zirconium vanadium nitride ZrV2N in P4/nmm by SG4 → near-Fermi-level density of states (DOS, window half-width ≈ 0.4 eV) 0.828 states/eV per atom